DFT results

| formula | space group | case | measured | functional | result |
|---|---|---|---|---|---|
| yttrium vanadium oxide (YVO4) | I41/amd | - | refractive index = 1.98 (zircon type, at 589 nm, synthetic), size of the birefringence = 0.2268 (single crystal, at 589 nm, positive uniaxial) | DFT-r2SCAN | lowest zone-center optical phonon frequency (negative if imaginary) 92.42 cm^-1; average ε∞ 3.963; long-wavelength refractive index n∞ averaged over polarisation directions 1.991; birefringence (ne − no) 0.189 |
| BaSrSc4S4Se4 | C222 | pressurized to 4 GPa | - | DFT-PBEsol | lowest zone-center optical phonon frequency (negative if imaginary) -62.19 cm^-1 |
| SnBr2I2 | C2/c | pressurized to 4.5 GPa | - | DFT (LDA) | lowest zone-center optical phonon frequency (negative if imaginary) 33.65 cm^-1 |
| γ′-Ni3Al | Pm-3m | +0.8% biaxial strain parallel to (001) | - | MACE-MPA-0 (machine-learned potential) | lowest zone-center optical phonon frequency (negative if imaginary) 175.5 cm^-1 |
| C40 CrSi2 | P6222 | -2% biaxial strain in the (0001) plane | - | DFT-r2SCAN | lowest zone-center optical phonon frequency (negative if imaginary) 213.2 cm^-1 |
| Ca3Zn3S5Se | P3m1 | - | - | DFT-PBEsol | lowest zone-center optical phonon frequency (negative if imaginary) -29.52 cm^-1; average ε∞ 5.135; long-wavelength refractive index n∞ averaged over polarisation directions 2.266; birefringence (ne − no) -0.122 |
| HfMoGe | Pnma | +3% biaxial strain in the (100) plane | - | DFT-PBEsol | lowest zone-center optical phonon frequency (negative if imaginary) 75.19 cm^-1 |
| Ge8SiC | Imm2 | -2.4% biaxial strain parallel to (001) | - | DFT-r2SCAN | lowest zone-center optical phonon frequency (negative if imaginary) 64.40 cm^-1 |
| lanthanum titanium indium nitride (La5TiIn2N2) | I4/mmm | - | - | HISS | lowest zone-center optical phonon frequency (negative if imaginary) 15.30 cm^-1 |
| cesium gold chloride (Cs3Au2Cl) | Immm | - | - | DFT-HSE06 | lowest zone-center optical phonon frequency (negative if imaginary) 25.68 cm^-1 |
| Li2InGaSe4 | I-4 | +1% uniaxial strain along [001] | - | DFT-PBEsol | lowest zone-center optical phonon frequency (negative if imaginary) 61.41 cm^-1; average ε∞ 6.050; long-wavelength refractive index n∞ averaged over polarisation directions 2.460; birefringence (ne − no) 0.099 |
| Mg2Ge2P3Sb | C2 | - | - | DFT-PBEsol | lowest zone-center optical phonon frequency (negative if imaginary) 72.50 cm^-1 |